compound; symmetry; theory; remark; result; experiment
Na2MgS2; Ibam; HSE06; -; "calculated direct gap E_g^dir 3.81 eV; calculated band gap with SOC 3.81 eV"; -
NaAl(SeO₄)₂; C2/m, no. 12; HSE06; -; "calculated direct gap E_g^dir 5.60 eV; calculated band gap with SOC 5.35 eV"; -
Ba₂PN₃; Cmcm, no. 63; HSE06; -; "calculated direct gap E_g^dir 2.68 eV; calculated band gap with SOC 2.61 eV"; -
Ni2In-type barium dihydride; -; HSE06; -; "calculated direct gap E_g^dir 3.73 eV; calculated band gap with SOC 2.66 eV"; -
LiHfO(PO4); C2/c; HSE06; -; "calculated direct gap E_g^dir 6.80 eV; calculated band gap with SOC 6.75 eV; calculated smallest direct gap including spin–orbit coupling (SOC) 6.78 eV"; -
C₆H₁₁Cd₂Cl₅N₂O₃; P1̄, no. 2; r²SCAN+rVV10; -; calculated direct gap E_g^dir 4.72 eV; -
Rb₂NdPuO₆; Fm3̄m, no. 225; r2SCAN; 4f levels left out; "calculated direct gap E_g^dir 2.18 eV; calculated band gap with SOC 1.59 eV"; -
MgGa₂Br₈; C2/m, no. 12; HSE06; -; "calculated direct gap E_g^dir 4.26 eV; calculated band gap with SOC 4.10 eV; calculated smallest direct gap including spin–orbit coupling (SOC) 4.10 eV"; -
Sb₂O₂BrCl; P4mm, no. 99; HSE06; -; "calculated direct gap E_g^dir 3.17 eV; calculated band gap with SOC 2.39 eV; calculated smallest direct gap including spin–orbit coupling (SOC) 3.10 eV"; -
Pb₂AcInTe₄; I4̄m2, no. 119; HSE06; -; "calculated direct gap E_g^dir 0.15 eV; calculated band gap with SOC 0.00 eV"; -
Cs₄Ge(P₂S₆)₂; C2/c, no. 15; HSE06; -; "calculated direct gap E_g^dir 3.22 eV; calculated band gap with SOC 3.19 eV"; Cs4Ge(P2S6)2 (monoclinic): band gap = 3.1 eV
LiBa₂TcN₄; P2₁/m, no. 11; r2SCAN; -; calculated direct gap E_g^dir 1.85 eV; -